We ran HSE06 on a (311)-oriented surface of fluorite-type Sn₂Pt (7.8 Å slab) and found that its theoretical VBM–CBM gap is 0.0 eV.
When Ni₂PdSi₄ [R-3m] is calculated with r²SCAN, the length of lattice vector a is 3.671 Å, the c-axis lattice parameter is 24.41 Å, the mass per unit volume is 5.878 g/cm3, the ⟨dNN⟩ is 2.326 Å and the shortest interatomic contact is 2.266 Å.
We ran r²SCAN+SOC on indium replacing bismuth (In_Bi) in Bi₂La₄AsN₂ [C2/m] (1-in-6 replacement) and found that its near-Fermi-level density of states (DOS, window half-width ≈ 0.4 eV) is 0.233 states/eV per atom.
When Ga₃Al₃P₅As [P1] is calculated with HSE06, the mean atomic volume is 21 Å³/atom.
We ran GGA-PBEsol on ZrYGe [P4/nmm] and found that its enthalpy of formation is -0.8 eV atom⁻¹.
When K substituting for Sr in Ba3Sr2In4 [P-3m1] (1 in 8) is calculated with r²SCAN+SOC, the near-Fermi-level density of states (DOS, window half-width ≈ 0.4 eV) is 0.735 states/eV per atom.
When IrLu₆O₁₂ [R-3] is calculated with r²SCAN+D3(BJ), the enthalpy of formation is -3.3 eV atom⁻¹.
When the (100) surface of ScAlGe [C2/m] (8.2 Å film) is calculated with HSE06, the theoretical VBM–CBM gap is 0.0 eV.
We ran r²SCAN+SOC on SrMg2Au [Cmcm] and found that its near-Fermi-level density of states (DOS, window half-width ≈ 0.2 eV) is 0.503 states/eV per atom.
When a (100)-oriented surface of Zn₂Cd₃S₃Te₂ [I-4m2] (6.3 Å slab) is calculated with LDA, the ionization energy is 5.3 eV.
When ordered Mg₀.₅Zn₀.₅Se [Pna2₁] is calculated with r²SCAN, the hole effective mass mh* harmonically averaged over directions is 0.463 m_e.
When gold replacing zinc (Au_Zn) (site 3 of 5) in Zn₅Be₅S₈Te₂ [Cm] (1-in-10 replacement) is calculated with MS-B86bl (remark: doubtful), the cell spin magnetic moment is 0.341 Bohr magnetons and the maximum site-projected spin moment is 0.059 Bohr magnetons.
We ran AM05 on a neutral P-on-As antisite in In4P3As [P3m1] (32-atom cell, from the pure elements) (remark: doubtful: it includes the strain energy of another functional's geometry) and found that its formation energy is 0.0 eV.
We ran GGA-PBEsol on a (110)-oriented surface of AgPd₂Sb [Fm-3m] (6.8 Å slab) and found that its specific surface energy is 1.0 J/m2.
When a (100)-oriented surface of ordered MgS₀.₂Te₀.₈ [I-4m2] (9.0 Å slab) is calculated with HSEsol (remark: doubtful: the cells may differ in a second way, such as a distortion that only some of them made, so their differences needn't come from the stated change), the ionization energy is 6.3 eV.
When Ba₃STeSe [P2/m] is calculated with SevenNet-0 (machine-learned potential), the bulk modulus is 37 GPa.